First-principles data

- Pd₈AlSe₂ (space group C2/m): r2SCAN mean interband ε″ (800–2500 nm) 39